According to r2SCAN meta-GGA, Pb on the Mo site (PbMo) in MoGaAs in I4mm, #107 (20% Pb) has an average DOS within approximately ±0.4 eV of the Fermi level of 0.442 states/eV per atom.
At the DFT-LDA level, As on the Si site (AsSi) (next to 4 Co and 6 Ni) in CoNi3Si2 in Pmc2_1, #26 (1 in 8) shows an average DOS within approximately ±0.4 eV of the Fermi level of 0.479 states/eV per atom.
According to r2SCAN meta-GGA, a neutral vacancy on the N sublattice (VN) (next to 3 W and 2 Zr) in ZrWN2 in P-6m2, #187 (32-atom cell) has an average DOS within approximately ±0.4 eV of the Fermi level of 0.387 states/eV per atom.
According to r2SCAN+rVV10, Ga on the Si site (GaSi) in MnP-type NiSi in Pnma, #62 (1 in 16) has an average DOS within approximately ±0.4 eV of the Fermi level of 0.246 states/eV per atom.
At the DFT (PBEsol) level, F on the O site (FO) (next to 2 Ru and 1 W) in RuWO5 in Amm2, #38 (10% F) shows an average DOS within approximately ±0.4 eV of the Fermi level of 0.227 states/eV per atom.
At the r2SCAN meta-GGA level, a two-dimensional (2D) nanosheet of WTiSe4 shows an average DOS within approximately ±0.4 eV of the Fermi level of 0.440 states/eV per atom.
According to optB86b-vdW, O on the C site (OC) in Na5C3N6 in Im-3m, #229 (1 in 6) (remark: doubtful) has an average DOS within approximately ±0.4 eV of the Fermi level of 0.333 states/eV per atom.
At the DFT-LDA level, Hf on the Zr site (HfZr) in C15 ZrMo2 (1 in 8) shows an average DOS within approximately ±0.4 eV of the Fermi level of 0.643 states/eV per atom.
At the DFT (PBEsol) level, V substituting for Nb in NbSiAs in P4/nmm (1 in 8) shows an average DOS within approximately ±0.4 eV of the Fermi level of 0.251 states/eV per atom.
According to DFT (PBEsol), a neutral Ge-on-Si antisite (next to 4 Ge) in Si3CGe2 in P3m1 (24-atom cell) has an average DOS within approximately ±0.4 eV of the Fermi level of 0.147 states/eV per atom.
According to revPBE, a neutral Si antisite on the N site (SiN) in Hf4SiCN2 in C2/m, #12 (24-atom cell) has an average DOS within approximately ±0.4 eV of the Fermi level of 0.346 states/eV per atom.
At the DFT (PBE) level, a neutral P vacancy (5-fold site) in WP2 in Cmc21 (36-atom cell) shows an average DOS within approximately ±0.4 eV of the Fermi level of 0.335 states/eV per atom.
According to r2SCAN+rVV10, Sn substituting for Si in Nb4FeSi in P4/mcc (1 in 4) has an average DOS within approximately ±0.4 eV of the Fermi level of 0.917 states/eV per atom.
At the r2SCAN meta-GGA level, ordered Si2.5Ge0.5SnC in Imm2, #44 (remark: doubtful) shows an average DOS within approximately ±0.4 eV of the Fermi level of 0.203 states/eV per atom.
According to DFT (PBEsol), La substituting for Sr in SrIr2 in I41/amd (under -1% of biaxial strain in the (001) plane, 25% La) has an average DOS within approximately ±0.4 eV of the Fermi level of 0.843 states/eV per atom.
According to PW91, Fe3Co2Pd in P4/mmm, #123 has an average DOS within approximately ±0.4 eV of the Fermi level of 0.723 states/eV per atom, a spin polarization near the Fermi level of -58.42 % and a largest local spin magnetic moment μ_spin of 2.988 Bohr magnetons.
According to r2SCAN meta-GGA, Hf substituting for Ti in TiWAl4 in Amm2 (25% Hf) has an average DOS within approximately ±0.4 eV of the Fermi level of 0.503 states/eV per atom.
According to DFT-LDA, MoVS2Se2 in P-6m2, #187 has an average DOS within approximately ±0.4 eV of the Fermi level of 0.451 states/eV per atom, a spin polarization near the Fermi level of -7.23 % and a largest local spin magnetic moment μ_spin of 0.269 Bohr magnetons.
At the DFT (PBE) level, a neutral Hf-on-Ta antisite in HfTaN2 in P-6m2 (36-atom cell) shows an average DOS within approximately ±0.4 eV of the Fermi level of 0.340 states/eV per atom.
According to r2SCAN+D3(BJ)-ATM, P on the S site (PS) (site 4 of 4) in Mo3NbS8 in P-6m2, #187 (12.5% P) (remark: doubtful) has an average DOS within approximately ±0.4 eV of the Fermi level of 0.363 states/eV per atom.
According to r2SCAN+D4, Au on the Zn site (AuZn) in NaZnSb in P4/nmm, #129 (1 in 8) has an average DOS within approximately ±0.4 eV of the Fermi level of 0.162 states/eV per atom.
At the r2SCAN meta-GGA level, a neutral vacancy on the N sublattice (VN) in HfNbCN in R3m, #160 (28-atom cell) shows an average DOS within approximately ±0.4 eV of the Fermi level of 0.340 states/eV per atom.
At the rVV10 level, Pt on the Ni site (PtNi) (next to 3 In and 6 Th) in ThNiIn in P-62m, #189 (16.7% Pt) shows an average DOS within approximately ±0.4 eV of the Fermi level of 0.635 states/eV per atom.
According to DFT (PBEsol), Y substituting for Th in ThGa2 in P6/mmm (1 in 8) (remark: doubtful) has an average DOS within approximately ±0.4 eV of the Fermi level of 0.293 states/eV per atom.
According to SCAN, In on the Pd site (InPd) (site 1 of 2) in Pd3Ni4Ge4Si in Fmm2, #42 (1 in 6) has an average DOS within approximately ±0.4 eV of the Fermi level of 0.452 states/eV per atom.
According to optB88-vdW, Zr2TiN3 in P2/m, #10 has an average DOS within approximately ±0.4 eV of the Fermi level of 0.394 states/eV per atom.
According to DFT (PBEsol), a neutral vacancy on the N sublattice (VN) in ZrN in P6_3/mmc, #194 (36-atom cell) has an average DOS within approximately ±0.4 eV of the Fermi level of 0.289 states/eV per atom.
According to WC, W2C in Pbcn has an average DOS within approximately ±0.4 eV of the Fermi level of 0.471 states/eV per atom.
According to TPSS, Al substituting for Ru in RuIrO4 in P-421m (1 in 4) has an average DOS within approximately ±0.4 eV of the Fermi level of 0.461 states/eV per atom.
At the r2SCAN meta-GGA level, Ag on the Cd site (AgCd) in Cu2Cd Laves phase in P6_3/mmc, #194 (25% Ag) shows an average DOS within approximately ±0.4 eV of the Fermi level of 0.342 states/eV per atom.
According to r2SCAN+D3(BJ), geversite (PtSb2) has an average DOS within approximately ±0.4 eV of the Fermi level of 0.136 states/eV per atom.
According to DFT-LDA, Hf3CN2 in Immm has an average DOS within approximately ±0.4 eV of the Fermi level of 0.247 states/eV per atom.